Computed values

HSE06 hybrid DFT run on zinc-blende GaP (space group #216) finished: calculated band gap = 2.25 eV; vs measured: band gap = 2.25 eV (zincblende, indirect)
r2SCAN meta-GGA run on Li2Ba3B12Se3 (space group #115) finished: calculated band gap = 0.42 eV
r2SCAN meta-GGA run on Cu3Mg2AsO6 (space group #12) finished: calculated band gap = 1.33 eV
B3LYP run on Bi7AlSi8O28 (space group #5) finished: calculated band gap = 4.04 eV
r2SCAN meta-GGA run on Be2SnSiN4 (space group I-4) finished: calculated band gap = 3.49 eV
r2SCAN meta-GGA run on Co2IrPd5Pt2 (space group #123) finished: calculated band gap = 0.00 eV
r2SCAN meta-GGA run on Y2RuSi (space group #38) finished: calculated band gap = 0.00 eV
HSE06 hybrid DFT run on MgAlSbTe (space group #7) finished: calculated band gap = 2.40 eV
HSEsol run on TlMg3Zn8Te12 (space group #1) finished: calculated band gap = 0.82 eV
HSE06 hybrid DFT run on Zn12AuHf11O36 (space group #1) finished: calculated band gap = 2.00 eV
HSE06 hybrid DFT run on LaLuO3 (space group #148) finished: calculated band gap = 4.81 eV; vs measured: LaLuO3 (perovskite, Pnma): optical gap = 5.6 eV
HSEsol run on Tl3InTiGeO10 (space group #11) finished: calculated band gap = 2.01 eV
HSE06 hybrid DFT run on Ag3TaO4 (space group #15) finished: calculated band gap = 2.72 eV
HSE06+D3 run on Au4InSb4P8F47 (space group #1) finished: calculated band gap = 2.94 eV
HSE06 hybrid DFT run on Ba7MgIr8F48 (space group #1) finished: calculated band gap = 0.83 eV
HSE06 hybrid DFT run on CaGdAlO4 (space group #107) finished: calculated band gap = 4.98 eV; vs measured: CaGdAlO4 (I4/mmm): band gap = 4.5 eV (single crystal)
HSE06 hybrid DFT run on ThRu4Si6 (space group #121) finished: calculated band gap = 0.36 eV
r2SCAN meta-GGA run on MgRuSi (space group Pnma) finished: calculated band gap = 0.00 eV
HSE06 hybrid DFT run on BeSi4O9 (space group C2) finished: calculated band gap = 7.54 eV
HSE06 hybrid DFT run on NaBiSiO5 (space group #2) finished: calculated band gap = 2.71 eV
HSE06 hybrid DFT run on CsMgHfF7 (space group #63) finished: calculated band gap = 9.04 eV
G0W0 with spin-orbit coupling run on AgIn2AlSb2Te2 (space group #115) finished: calculated band gap = 0.69 eV
HSE06 hybrid DFT run on RhAgHgGe (space group F-43m) finished: calculated band gap = 0.00 eV
G0W0 with spin-orbit coupling run on Hg3Zn2Be5Te10 (space group C222) finished: calculated band gap = 2.05 eV
HSE06 hybrid DFT run on Sr23SiO24 (space group #6) finished: calculated band gap = 1.99 eV
G0W0 with spin-orbit coupling run on PbSiF6 (space group #166) finished: calculated band gap = 9.04 eV
DD-r2SCANH with spin-orbit coupling run on OsZnSi (space group #43) finished: calculated band gap = 1.07 eV
HSE06 hybrid DFT run on Bi2TeS2 (space group P3m1) finished: calculated band gap = 1.15 eV
HSE06 hybrid DFT run on Ca2TiO4 (space group Pbam) finished: calculated band gap = 4.41 eV
r2SCAN meta-GGA run on Ca2MnIr2 (space group #71) finished: calculated band gap = 0.00 eV
HSE06 hybrid DFT run on TcGa31Sn8Sb16Te7I (space group #8) finished: calculated band gap = 0.64 eV
HSE06 hybrid DFT run on ordered LaGa0.5Al0.5O3 (space group #148) finished: calculated band gap = 5.90 eV